Calculated properties

According to HSE06, the neutral point defect V<sub>Mo</sub> (next to 6 Mo and 2 Ru) in RuMo<sub>8</sub> (space group I4/mmm, tetragonal) (ruthenium-rich, 27 atoms/cell) (remark: doubtful: it includes the strain energy of another functional's geometry) has a formation energy of 2.44 eV.
According to PBEsol, Ir<sub>4</sub>FeRu<sub>4</sub>(101) surface (space group I4/mmm, tetragonal) (6.8 Å thick film) has a mean distance to the closest neighbouring atom of 2.538 Å, an extent of the slab's atomic coordinates along the surface normal of 5.427 Å and a min. internuclear distance of 2.506 Å.
According to PBEsol, a neutral Al vacancy (site 8 of 9) in Pt4Cu2Al9 (space group P3m1) (45-atom cell) has an average DOS within approximately ±0.4 eV of the Fermi level of 0.220 states/eV per atom.
According to WC, the (010) surface of NbRuP (space group Pnma) (3.7 Å film) has a WF of 4.29 eV.
At the OFR2 level, Zr<sub>5</sub>C<sub>3</sub>N<sub>2</sub> (space group R-3m, rhombohedral) shows an average DOS within approximately ±0.4 eV of the Fermi level of 0.233 states/eV per atom.
According to PBEsol, the point defect Rh<sub>Co</sub> in GaCo<sub>3</sub>Mg<sub>2</sub> (space group R-3m, rhombohedral) (substitution level 1/12) has a unit-cell edge length a of 4.890 Å, a cell parameter along the c axis of 11.81 Å, an avg. dopant–NN distance (6 neighbors) of 2.531 Å and a relative change in mean atomic volume of 1.386 %.
According to PBEsol, the (001) surface of VIr2 (space group I41/amd) (11.5 Å film) has a total magnetic moment per atom of 0.00 μB/atom.
According to r2SCAN+rVV10, RhRb<sub>3</sub>H<sub>6</sub> (space group Fm-3m, cubic) has an electron band mass of 0.55 mₑ.
At the SCAN level, the (11-20) surface of Pb2SnSeTe2 (space group P3m1) (8.9 Å film) shows a calculated minimum direct energy gap of 1.199 eV.
At the r2SCAN+rVV10 level, a free-standing 2D crystal of Ni<sub>2</sub>TaTe<sub>3</sub> (space group P2<sub>1</sub>/m, monoclinic) (number of layers: 2) shows an average DOS within approximately ±0.2 eV of the Fermi level of 0.423 states/eV per atom.
At the r2SCAN level, the point defect O<sub>C</sub> (site 2 of 3) in W<sub>4</sub>Ti<sub>4</sub>C<sub>5</sub> (space group R3m, rhombohedral) (substitution level 1/10) shows a unit-cell edge length a of 6.000 Å, a cell parameter along the c axis of 14.83 Å, an avg. dopant–NN distance (6 neighbors) of 2.169 Å and a relative change in mean atomic volume of -0.399 %.
At the BEEF-vdW level, NbTa<sub>3</sub>Pb<sub>2</sub>Ba<sub>2</sub>O<sub>12</sub> (space group I4mm, tetragonal) (remark: doubtful: it includes the strain energy of another functional's geometry) shows a formation energy referenced to the P4/mmm phases of BaPbTa<sub>2</sub>O<sub>6</sub> and BaPbNb<sub>2</sub>O<sub>6</sub> of -6.284 meV/atom.
According to r2SCAN, Cd substituting for Al in LiCuAl2Se4 (space group I-42m) (1 in 8) has a unit-cell edge length a of 5.551 Å, a cell parameter along the c axis of 11.69 Å, an avg. dopant–NN distance (4 neighbors) of 2.613 Å and a relative change in mean atomic volume of 1.888 %.
At the HSEsol level, BaRh2Zn (space group R-3m) shows a calculated energy band gap of 0.00 eV.
According to HSE06, Al substituting for Si (site 7 of 7) in Sn3Ge2Si7 (space group P3m1) (1 in 21) has a calculated maximum gap around the Fermi energy of 0.334 eV and a calculated energy gap between occupied and unoccupied states of 0.000 eV.
At the r2SCAN level, Ga substituting for Zn (site 3 of 3) in MgCu4Zn3 (space group P4/mmm) (1 in 12) shows an average DOS within approximately ±0.4 eV of the Fermi level of 0.245 states/eV per atom.
At the SevenNet-0 (machine-learned potential) level, Y2Ta2C3 (space group C2/m) shows a lowest q = 0 optical phonon frequency ν<sub>opt</sub> (minus sign if imaginary) of 94.55 cm-1.
At the PET-OMat-S (machine-learned potential) level, the neutral point defect V<sub>P</sub> (next to 1 P and 4 Re) in Re<sub>3</sub>P<sub>4</sub> (space group P-1, triclinic) (rhenium-rich, 35 atoms/cell) shows a formation energy of 2.27 eV.
According to PET-MAD-S 1.6 (machine-learned potential), Hg<sub>5</sub>CdMg<sub>2</sub>S<sub>8</sub> (space group I-42m, tetragonal) has a VRH shear modulus G of 14.50 GPa, an aggregate Young's modulus Y (VRH) of 40.03 GPa, a highest zone-center phonon frequency of the computed cell of 346.3 cm-1, a formation energy referenced to the P-4m2 phases of MgCd<sub>3</sub>S<sub>4</sub> and MgHg<sub>3</sub>S<sub>4</sub> of 1.710 meV/atom, a Poisson's ratio (Hill) of 0.381 and a longitudinal wave velocity of the polycrystalline aggregate of 3.581 km/s.
According to HISS+SOC, ZnAu(001) surface (space group P2<sub>1</sub>3, cubic) (7.5 Å thick film) (remark: doubtful: it includes the strain energy of another functional's geometry) has a surface energy of 0.94 J/m^2.
According to rVV10, Ti<sub>2</sub>Hf<sub>3</sub>S<sub>2</sub>Se<sub>8</sub> (space group C2/m, monoclinic) has an average DOS within approximately ±0.4 eV of the Fermi level of 0.255 states/eV per atom.
At the r2SCAN level, the point defect Hf<sub>Y</sub> in YLaMg<sub>4</sub> (space group F-43m, cubic) (substitution level 1/8) shows an average DOS within approximately ±0.4 eV of the Fermi level of 0.939 states/eV per atom.
At the HISS level, In3GaAlSb5 (space group Imm2) shows a calculated energy band gap of 0.95 eV.
According to HSE06, ZnCdTe<sub>2</sub>(110) surface (space group Pmc2<sub>1</sub>, orthorhombic) (3.8 Å thick film) has a calculated minimum direct energy gap of 2.749 eV.